{"compound": "CdSnYb", "space_group": "P-62m, hexagonal", "method": "r2SCAN meta-GGA", "interband ε2 (3 eV)": 20, "interband ε2 (5 eV)": 4.3}